Simulation summary

Within GGA-PBEsol, B₂PN (I-42d, tetragonal) is found to have a transverse speed of sound in a polycrystal of 8.321 km/s and an elastic Debye temperature of 1333 K.
Within r2SCAN meta-GGA, LaCuAs (P-6m2) is found to have a resistivity at 300 K of 94 μΩ cm.
MnGa (Cmcm) (+3.6% shear strain between [100] and [010]) was studied in HSE06 hybrid DFT, where its magnetic moment equals 1.9 μB/atom.
2H-tungsten diselenide (uniaxial strain ∥ [11-20]: +1%, transverse dimensions constant) was studied in r²SCAN+D3(BJ), where its mean distance to the nearest neighbour equals 2.529 Å, its shortest distance from W to its first shell of neighbours equals 2.529 Å and its longest distance from W to its first shell of neighbours equals 2.536 Å.
K₄OBrI (I4mm, tetragonal) was studied in r2SCAN meta-GGA, where its lowest optical phonon at the zone centre (negative if imaginary) equals 46.77 cm⁻¹, its mean electronic relative permittivity equals 2.665 and its long-wavelength refractive index (mean over directions) equals 1.633.
HfPt₂In (P4/mmm, tetragonal) was studied in GGA-PBEsol, where its lowest optical phonon at the zone centre (negative if imaginary) equals 60.05 cm⁻¹.
Within rVV10, NaAcSbH (P-6m2, hexagonal) (-1% [0001] uniaxial strain) is found to have a volume of 24 Å³/atom.
Li2SrCaAs2 (P-3m1) was studied in GW (G0W0@PBEsol), where its computed band gap equals 1.9 eV.
SrMg₂As₂ (I4/mmm, tetragonal) was studied in DFT-LDA, where its computed band gap equals 0.4 eV.
Ca₂Co₄B₄ON (Cmmm, orthorhombic) was studied in WC (remark: doubtful: it includes the strain energy of another functional's geometry), where its formation energy equals -0.9 eV/atom.
fluorite-type cobalt disilicide (+2% biaxial strain in (111), no Poisson relaxation) was studied in CHGNet 0.3.0 (machine-learned potential), where its energy relative to the unstrained cell equals 11.38 meV/atom and its mean in-plane stress, positive in tension equals 6.840 GPa.
TiNbVBi (I4/mmm) was studied in WC, where its density of states within about 0.4 eV of the Fermi level equals 0.870 states/eV per atom.
Ca₂SrBr₆ (P-62m, hexagonal) was studied in HSE06 hybrid DFT (remark: without LO-TO splitting), where its highest zone-center phonon equals 170 cm-1.
Within HSE06 hybrid DFT, Ir₂CuAl (P4mm, tetragonal) (remark: without LO-TO splitting) is found to have a highest zone-center phonon of 342 cm-1.
PdRh₃ (P-6m2, hexagonal) was studied in GGA-PBEsol, where its computed band gap equals 0.0 eV.
Within HSE06 hybrid DFT, chalcopyrite ZnGeSb2 (I-42d) is found to have a computed band gap of 0.5 eV.